Simulation summary

Q: What does PBEsol give for In₃GaPSb₃ (Pmm2)?
A: The highest zone-center phonon frequency of the computed cell is 301.7 cm-1.

Q: What does PBEsol give for Cs2GeF6 (P-3m1)?
A: The highest zone-center phonon frequency of the computed cell is 568.8 cm-1.

Task: estimate the PBEsol result for KAgCu₆O₄ (R-3m).
Answer: highest zone-center phonon frequency of the computed cell 713.0 cm-1, Hill shear modulus 3.72 GPa, isotropic Young's modulus in the Voigt–Reuss–Hill (VRH) scheme 10.97 GPa, elastic tensor component C11 94.61 GPa, elastic tensor component C12 83.66 GPa and elastic tensor component C13 71.70 GPa

Q: What does PBEsol give for Hf₃TiO₈ (Immm)?
A: The highest zone-center phonon frequency of the computed cell is 804.1 cm-1 and the alloy formation enthalpy from the P42/mnm parent compounds TiO₂ and HfO₂ is 17.76 meV per atom.

Task: estimate the Stillinger-Weber (force field) result for zinc-blende ZnSe.
Answer: highest zone-center phonon frequency of the computed cell 337.8 cm-1

Q: What does SevenNet-0 (machine-learned potential) give for chalcopyrite ZnGeP₂ (I-42d)?
A: The highest zone-center phonon frequency of the computed cell is 306.7 cm-1.

Q: What does PBEsol give for InBN₂ (P3m1)?
A: The highest zone-center phonon frequency of the computed cell is 1136 cm-1.

Q: What does SevenNet-0 (machine-learned potential) give for AlGe₂TaO₈ (I-4m2)?
A: The highest zone-center phonon frequency of the computed cell is 964.5 cm-1.

Q: What does PBE give for luzonite AlGa3As4 (P-43m)?
A: The highest zone-center phonon frequency of the computed cell is 343.0 cm-1 and the alloy formation enthalpy from the F-43m parent compounds GaAs and AlAs is 2.191 meV per atom.

Task: estimate the PET-OMAD-S (machine-learned potential) result for WTeMoO₉ (Amm2).
Answer: highest zone-center phonon frequency of the computed cell 954.8 cm-1

Q: What does LDA give for SnPb₃Se₄ (Pm-3m)?
A: The highest zone-center phonon frequency of the computed cell is 101.5 cm-1.

Q: What does PBEsol give for SnGe3O8 (C2)?
A: The highest zone-center phonon frequency of the computed cell is 898.0 cm-1.

Task: estimate the PBE result for Ag₄BrCl₃ (Pm-3m).
Answer: highest zone-center phonon frequency of the computed cell 151.4 cm-1 and alloy formation enthalpy from the Fm-3m parent compounds AgBr and AgCl 3.434 meV per atom

Q: What does PBEsol give for CuAu-ordered AlGaAs₂?
A: The highest zone-center phonon frequency of the computed cell is 367.9 cm-1 and the alloy formation enthalpy from the F-43m parent compounds GaAs and AlAs is 4.309 meV per atom.

Q: What does PET-OMat-S+D3(BJ) (machine-learned potential) give for Al₃InSe₄ (P1)?
A: The highest zone-center phonon frequency of the computed cell is 418.0 cm-1.

Q: What does r2SCAN give for KNa₃Ga₆ (I4mm)?
A: The highest zone-center phonon frequency of the computed cell is 311.0 cm-1.

Q: What does PET-OMat-S (machine-learned potential) give for NaLi₅S₆ (Amm2)?
A: The highest zone-center phonon frequency of the computed cell is 453.6 cm-1.

Q: What does PBEsol give for zinc-blende CdSe (F-43m)?
A: The highest zone-center phonon frequency of the computed cell is 183.5 cm-1.

Q: What does PBE give for NaAu₃ (Fm-3m)?
A: The highest zone-center phonon frequency of the computed cell is 241.9 cm-1.

Q: What does r²SCAN+D3(BJ)-ATM give for Ga₂PSb (I-42d)?
A: The highest zone-center phonon frequency of the computed cell is 361.6 cm-1.

Q: What does PBE give for Mg₄Te₃Se (P-43m)?
A: The highest zone-center phonon frequency of the computed cell is 282.5 cm-1 and the alloy formation enthalpy from the F-43m parent compounds MgTe and MgSe is 13.05 meV per atom.

Q: What does SevenNet-l3i5 (machine-learned potential) give for Si₃Ge (P-4m2)?
A: The highest zone-center phonon frequency of the computed cell is 441.4 cm-1 and the enthalpy of mixing ΔH_mix with respect to pure Fd-3m silicon and Fd-3m germanium is 7.790 meV per atom.

Task: estimate the PET-MAD-S 1.6 (machine-learned potential) result for SnGeSc2Sb2S8 (C222).
Answer: highest zone-center phonon frequency of the computed cell 286.6 cm-1

Task: estimate the MACE-MPA-0 (machine-learned potential) result for Li2ZnSiGeO6 (P2).
Answer: highest zone-center phonon frequency of the computed cell 945.5 cm-1 and alloy formation enthalpy from the P2 parent compounds Li₂ZnGe₂O₆ and Li₂ZnSi₂O₆ 7.423 meV per atom

Q: What does LDA give for MgCdZn2SeS3 (Cm) (remark: doubtful)?
A: The highest zone-center phonon frequency of the computed cell is 353.6 cm-1.

Task: estimate the r2SCAN result for Mg₂Zn₃CdO₆ (Cm).
Answer: highest zone-center phonon frequency of the computed cell 600.4 cm-1 and alloy formation enthalpy from the P3m1 parent compounds MgZn₂O₃ and MgCd₂O₃ 13.31 meV per atom

Task: estimate the PBE result for CsRbH₄P₂O₈ (Pm).
Answer: highest zone-center phonon frequency of the computed cell 2810 cm-1

Q: What does PET-OMAD-S (machine-learned potential) give for GaBAl₆N₈ (Cm)?
A: The highest zone-center phonon frequency of the computed cell is 909.6 cm-1.

Q: What does PET-MAD-S 1.6 (machine-learned potential) give for Se (C2)?
A: The highest zone-center phonon frequency of the computed cell is 235.4 cm-1.

Q: What does PBE give for rhombohedral perovskite BiAlO₃?
A: The highest zone-center phonon frequency of the computed cell is 696.3 cm-1.

Q: What does MACE-MPA-0 (machine-learned potential) give for YCd₄SbSO₃ (P4mm)?
A: The highest zone-center phonon frequency of the computed cell is 498.8 cm-1.

Task: estimate the PET-OMAD-S (machine-learned potential) result for CdHgTe₂ (P-4m2).
Answer: highest zone-center phonon frequency of the computed cell 146.1 cm-1 and alloy formation enthalpy from the F-43m parent compounds HgTe and CdTe 3.392 meV per atom